First-principles data

In experiments on HfO2 (phase not stated), the electron affinity is 2.7 eV. Within TPSS, the (010) facet of baddeleyite-type hafnium oxide (10.3 Å thick film) is found to have a CBM depth below vacuum of 1.56 eV.
Within DFT-PBEsol, the (0001) facet of β-germanium nitride (7.7 Å thick film) is found to have a CBM depth below vacuum of 5.14 eV.
The (010) facet of Zn$_2$MgS$_3$ (Cm, No. 8) (11.5 Å thick film) was studied in optB88-vdW, where its CBM depth below vacuum equals 3.47 eV.
The (11-20) facet of B$_2$NP (R3m, No. 160) (5.8 Å thick film) was studied in optB88-vdW, where its CBM depth below vacuum equals 4.38 eV.
Within DFT-PBEsol, the (11-20) surface of GaAlNAs (R3m) (5.4 Å film) is found to have a CBM depth below vacuum of 4.74 eV.
In the lab, Bi2Te3 (R-3m) shows an electron affinity of 5.2 eV. A sheet of rhombohedral bismuth telluride (R-3m, No. 166) (thickness 1 layer) was studied in r2SCAN+D3(BJ), where its CBM depth below vacuum equals 4.31 eV.
In the lab, GaN (wurtzite, P63mc) shows an electron affinity of 4.2 eV. Within DFT-PBEsol, the (110) facet of β-gallium nitride (9.5 Å thick film) is found to have a CBM depth below vacuum of 4.24 eV.
Within DFT-PBEsol, the (100) facet of Al$_4$BSb$_5$ (Imm2, No. 44) (8.4 Å thick film) is found to have a CBM depth below vacuum of 4.42 eV.